DFT results

| Crystal | Space group | Case | Method | Shortest distance between the two Y atoms [Å] |
|---|---|---|---|---|
| YCd7Se8 | Fmm2 | close pair | r²SCAN | 4.145 |
| Mg9La16Y2 | Cm | far pair | r²SCAN | 5.371 |